{"compound": "C12H7CuF5N", "space_group": "P-1", "method": "r2SCAN + SOC", "spin splitting ΔE_VB [meV]": 0.00, "α (VB spin splitting) [eV Å]": 0.00, "conduction-band spin splitting [meV]": 0.00, "spin-splitting parameter α of the conduction band [eV Å]": 0.00}